DFT results

According to LDA, the Ti-Co-Ir-Al compound TiCoIrAl in P4222 has a magnetic moment of 0.17 μB/atom.

At the N12 level, lanthanum gallium telluride (La2GaTe) in R-3m shows a formation energy of -0.96 eV/atom.

According to MS-B86bl, chalcopyrite copper aluminium diselenide (biaxially strained by +3% in the (100) plane, cell otherwise fixed) has an electron effective mass of 0.13 m_e.

At the LMBJ level, C10H12N2O4 in P-1 shows a theoretical band gap of 4.75 eV.

According to MS-B86bl, silver thioarsenate (Ag3AsS4) in Pmn21 (under +6.75% shear between [100] and [010]) has an electron effective mass of 0.16 m_e.

According to PBEsol, barium strontium zirconium oxide (BaSr3Zr4O12) in P-42m (biaxially strained by +1% in the (001) plane, cell otherwise fixed) has an energy relative to the unstrained cell of 2.767 meV/atom and a mean in-plane stress, positive in tension of 3.258 GPa.

According to r²SCAN, barium lead selenide (BaPb4Se5) in Immm has a formation energy of -1.01 eV/atom.

At the MACE-MPA-0 (machine-learned potential) level, Pb4MnSe2Te3 in I4mm (-2.4% equibiaxial strain in (001)) (remark: not the ground state) shows a volume of 30.3 Å³/atom.